Computed values

We ran BEEF-vdW on a neutral As vacancy (site 1 of 2) in Al4NAs3 (space group C2) (48-atom cell, from the pure elements) (remark: doubtful: it includes the strain energy of another functional's geometry) and found that its defect formation energy is 1.1 eV.
When neutral V_Ti in Ti2CrRh (space group P4/mmm, #123) (32-atom cell, from the pure elements) is calculated with SevenNet-l3i5 (machine-learned potential), the defect formation energy is 2.8 eV.
We ran HSE06 on neutral V_Te in Sc8As3Te3Se (space group R-3m, #166) (30-atom cell, from the pure elements) (remark: doubtful: it includes the strain energy of another functional's geometry) and found that its defect formation energy is 3.6 eV.
When neutral Ta_Zr (site 2 of 4) in Zr2Ta2AlC3 (space group P3m1, #156) (48-atom cell, from the pure elements) is calculated with r2SCAN, the defect formation energy is 0.2 eV.
When a neutral Pt vacancy (site 4 of 5) in NbPt12Al3 (space group P4/mmm) (32-atom cell, from the pure elements) is calculated with PET-MAD-S 1.6 (machine-learned potential), the defect formation energy is 1.8 eV.
When neutral v_V in Mg2VO3 (space group Immm, #71) (48-atom cell, from the pure elements) is calculated with PBEsol (remark: doubtful), the defect formation energy is -0.8 eV.
We ran PET-OMat-S (machine-learned potential) on neutral H_i in In3Al2NP4 (space group Cm, #8) (30-atom cell, from the pure elements) and found that its defect formation energy is -0.1 eV.
We ran PBEsol on neutral V_La (site 1 of 2) in La3FeAl2O9 (space group P-3m1, #164) (45-atom cell, from the pure elements) and found that its defect formation energy is 6.7 eV.
When neutral N_i in Ti3Rh2NiGaAl2 (space group Amm2, #38) (27-atom cell, from the pure elements) is calculated with SG4 (remark: doubtful: it includes the strain energy of another functional's geometry), the defect formation energy is -0.3 eV.
We ran HSE06 on neutral V_Zn in chalcopyrite ZnGeSb2 (32-atom cell, from the pure elements) (remark: doubtful: it includes the strain energy of another functional's geometry) and found that its defect formation energy is 1.9 eV.
We ran PET-MAD-S 1.6 (machine-learned potential) on neutral V_Ti (site 3 of 3) in Ti4Ni2P3 (space group Amm2, #38) (36-atom cell, from the pure elements) and found that its defect formation energy is 2.5 eV.
We ran optPBE-vdW on neutral Cu_Se in CuMn2InSe4 (space group I-42m, #121) (32-atom cell, from the pure elements) (remark: doubtful: it includes the strain energy of another functional's geometry) and found that its defect formation energy is 2.3 eV.
When a neutral Ga vacancy (next to 6 Ga and 6 Ti) in TiNbGaC (space group P-6m2) (32-atom cell, from the pure elements) is calculated with SG4 (remark: doubtful: it includes the strain energy of another functional's geometry), the defect formation energy is 3.1 eV.
We ran PBEsol on neutral Mg_Sc (8-fold site) in Mg5Sc3 (space group I4/mmm, #139) (32-atom cell, Mg-rich) and found that its defect formation energy is 0.3 eV.
We ran PBEsol on neutral Pd_Mg in MgPd2Cu (space group P4/mmm, #123) (32-atom cell, from the pure elements) and found that its defect formation energy is 1.6 eV.
We ran optB88-vdW on a neutral Te vacancy in HfTeSe4 (space group C2/m) (36-atom cell, from the pure elements) (remark: doubtful: the cell, or its vacuum, may be too small for this result) and found that its defect formation energy is 1.2 eV.
We ran r2SCAN+D3(BJ) on neutral V_Bi in YCu2Bi2Te2O4 (space group I4/mmm, #139) (33-atom cell, from the pure elements) and found that its defect formation energy is 5.1 eV.
When neutral V_S in cubic Li2S (48-atom cell, S-rich) is calculated with PET-OMat-S (machine-learned potential), the defect formation energy is 4.9 eV.
When neutral V_Se (site 8 of 8) in ordered Cd0.875Zn0.125Se (space group Cm, #8) (32-atom cell, from the pure elements) is calculated with PET-MAD-S 1.6+D3(BJ) (machine-learned potential), the defect formation energy is 2.8 eV.
When neutral H_i in WRuNi2 (space group P4/mmm, #123) (32-atom cell, from the pure elements) is calculated with BEEF-vdW (remark: doubtful: it includes the strain energy of another functional's geometry), the defect formation energy is 0.6 eV.
When neutral V_Sb in Y4SbBi3 (space group P2/c, #13) (32-atom cell, from the pure elements) is calculated with r2SCAN+D3(BJ)-ATM, the defect formation energy is 3.8 eV.
We ran MACE-MPA-0 (machine-learned potential) on a neutral Pb vacancy (next to 3 S and 3 Te) in Pb8S3SeTe4 (space group R-3m) (32-atom cell, from the pure elements) and found that its defect formation energy is 1.3 eV.
We ran PBEsol on neutral Ti_i in Ba3Ti2InO9 (space group P-3m1, #164) (30-atom cell, from the pure elements) and found that its defect formation energy is -2.9 eV.
We ran r2SCAN+D3(BJ)-ATM on neutral V_S (site 2 of 2) in AuSbS2 (space group P-1, #2) (32-atom cell, from the pure elements) and found that its defect formation energy is 1.7 eV.
When a neutral P interstitial in In2Ga3P5 (space group C2) (30-atom cell, from the pure elements) is calculated with HSE06 (remark: doubtful: it includes the strain energy of another functional's geometry), the defect formation energy is 3.4 eV.
We ran N12 on a neutral I vacancy in ZrCl2I2 (space group P2/c) (30-atom cell, from the pure elements) (remark: doubtful: it includes the strain energy of another functional's geometry) and found that its defect formation energy is 1.6 eV.
We ran r2SCAN on neutral Ga_Al (5-fold site) in ordered CaGa2.5Al1.5 (space group P-4m2, #115) (30-atom cell, from the pure elements) and found that its defect formation energy is -0.3 eV.
When a neutral Se-on-Ag antisite in Ag4SnSe5 (space group I4/m) (40-atom cell, from the pure elements) is calculated with r2SCAN, the defect formation energy is 0.7 eV.
We ran r2SCAN on neutral V_In in MgRhIn2 (space group Cmcm, #63) (24-atom cell, from the pure elements) and found that its defect formation energy is 1.2 eV.
When neutral V_Al (site 4 of 4) in AgAl7 (space group P4/mmm, #123) (32-atom cell, Al-rich) is calculated with LDA (remark: doubtful: it includes the strain energy of another functional's geometry), the defect formation energy is 0.7 eV.
We ran PBEsol on neutral V_Cl in Cs2TeCl4Br2 (space group I4/mmm, #139) (36-atom cell, from the pure elements) and found that its defect formation energy is 2.0 eV.
We ran r2SCAN on a neutral O interstitial in K2TaSnO6 (space group Fm-3m) (30-atom cell, from the pure elements) and found that its defect formation energy is 1.8 eV.